Compound & Space group & Case & Functional & Remark & Result \\
\hline
Sr-Pt-Zn compound Sr$_{3}$Pt$_{7}$Zn$_{2}$ & #12 & - & BEEF-vdW & - & DOS within ~0.4 eV of E$_{F}$ 0.449 states/eV per atom \\
Sr$_{2}$FeNiO$_{6}$ (strontium iron nickel oxide) & #225 & Cu on the Fe site (Cu$_{\mathrm{Fe}}$), 1/4 substitution & HLE17 & - & DOS within ~0.4 eV of E$_{F}$ 0.547 states/eV per atom; maximum local spin moment 3.207 μB \\
L10 FePt & P4/mmm & Sn substituting for Fe, 1 in 16 & r2SCAN meta-GGA & - & DOS within ~0.4 eV of E$_{F}$ 0.577 states/eV per atom; spin polarization near E$_{F}$ -54.32 %; total magnetic moment per cell 53.45 μB; maximum local spin moment 3.317 μB \\
Mn-Fe-Ni compound MnFeNi$_{6}$ & #123 & - & DFT-LDA & - & DOS within ~0.4 eV of E$_{F}$ 0.976 states/eV per atom; spin polarization near E$_{F}$ -12.46 %; maximum local spin moment 2.959 μB \\
RuB2 & Pmmn & Zn substituting for Ru, 1 in 8 & r2SCAN meta-GGA & - & DOS within ~0.4 eV of E$_{F}$ 0.245 states/eV per atom \\
D03 Fe$_{3}$Ga & - & Hg on the Ga site (Hg$_{\mathrm{Ga}}$), 25% Hg doping & DFT-LDA & doubtful: the average over energy may be far from the value at the Fermi level itself, and can even change the other way & DOS within ~0.4 eV of E$_{F}$ 0.924 states/eV per atom; spin polarization near E$_{F}$ -43.60 % \\
La-Zn-Ga compound LaZnGa$_{3}$ & #107 & Li on the Ga site (Li$_{\mathrm{Ga}}$) (5-fold site), 1/15 substitution & GGA-PBEsol & - & DOS within ~0.4 eV of E$_{F}$ 0.298 states/eV per atom \\
Ca6ZnGa & I4/mmm & - & HSE12s & - & DOS within ~0.4 eV of E$_{F}$ 0.642 states/eV per atom \\